Q: What does GGA-PBEsol give for Mg3Pt (P63/mmc) (r2SCAN structure)?
A: The mean Fermi velocity is 7.80 ×10⁵ m/s.